DFT results

TASK run on tetragonal As1 B1 Si2 (I-42d) finished: theoretical Eg = 0.5 eV
DFT (PBEsol) run on cubic Ge1 Hg1 Sr2(110) surface (Fm-3m), film thickness 8.2 Å finished: theoretical Eg = 0.0 eV
TASK run on tetragonal Hf1 Ni1 Rh1 Zn1(100) surface (I-4m2), film thickness 4.0 Å finished: theoretical Eg = 0.0 eV
hybrid DFT (HSE06) run on cubic Al1 Cl6 Fr2 K1 (Fm-3m) finished: theoretical Eg = 6.0 eV
hybrid DFT (HSE06) run on tetragonal Be2 Cu1 Ga1 Se4 (I-42m) finished: theoretical Eg = 2.8 eV
DFT (LDA) run on orthorhombic Mo5 Nb6 W1 (Immm) finished: theoretical Eg = 0.0 eV
optB86b-vdW run on MnZrS3 (P21/m) finished: theoretical Eg = 0.0 eV
hybrid DFT (HSE06) run on monoclinic Mo8 Nb1 Ta2(100) surface (C2/m), film thickness 7.8 Å finished: theoretical Eg = 0.0 eV
N12 run on tetragonal Al2 Fe1 Rh3(101) surface (P4/mmm), film thickness 8.4 Å finished: theoretical Eg = 0.0 eV
hybrid DFT (HSE06) run on triclinic S5 Sc5 Se1(010) surface (P-1), film thickness 5.5 Å finished: theoretical Eg = 0.0 eV
hybrid DFT (HSE06) run on hexagonal Ge3 Mg3 Pd2 Ru1 (P-62m) finished: theoretical Eg = 0.0 eV
DFT (r2SCAN) run on YF3 (P-3c1), (0001) surface, 10.4 Å film finished: theoretical Eg = 8.2 eV
HSEsol run on tetragonal Al1 Ru4 Ti5(110) surface (P4/mmm), film thickness 6.5 Å finished: theoretical Eg = 0.0 eV
HISS run on trigonal Al1 O3 Si1(10-10) surface (P-31m), film thickness 8.2 Å finished: theoretical Eg = 5.7 eV
hybrid DFT (HSE06) run on Ag2Te3 (Immm), (010) surface, 4.3 Å film finished: theoretical Eg = 0.0 eV
MS1 run on HfNi8 (I4/mmm) finished: theoretical Eg = 0.0 eV
hybrid DFT (HSE06) run on tetragonal Cu4 Hf1 Y1(110) surface (P4/mmm), film thickness 9.4 Å finished: theoretical Eg = 0.0 eV
DFT (r2SCAN) run on orthorhombic Ca3 N3 Ta1 (Cmcm) finished: theoretical Eg = 1.0 eV
HISS run on rhombohedral Ga2 In2 S1 Te3(11-20) surface (R3m), film thickness 6.2 Å finished: theoretical Eg = 0.9 eV
hybrid DFT (HSE06) run on orthorhombic Sn5 Sr3 (Cmcm) finished: theoretical Eg = 0.0 eV
HSE12 run on hexagonal Ag2 Ba1(11-20) surface (P6/mmm), film thickness 14.4 Å finished: theoretical Eg = 0.0 eV
HSE06+D3(BJ) run on monoclinic Al1 Ga3 Mg4 Se6 Te4 (Cm) finished: theoretical Eg = 0.0 eV
DFT (PBEsol) run on RbMgRhCl6 (P312) finished: theoretical Eg = 1.9 eV
HSE12s run on monoclinic P1 Te1 (C2/m) finished: theoretical Eg = 0.0 eV